First-principles data

| Formula | Symmetry | Theory | Result |
|---|---|---|---|
| V2Ni5Pt2 | P-1 | DFT-r2SCAN | average Bader volume of V 9.3 Å³; average Bader volume of Ni 11.2 Å³; average Bader volume of Pt 16.9 Å³ |
| Y2Au2Zn3 | C2/m | DFT-r2SCAN | average Bader volume of Y 15.8 Å³; average Bader volume of Au 27.3 Å³; average Bader volume of Zn 16.9 Å³ |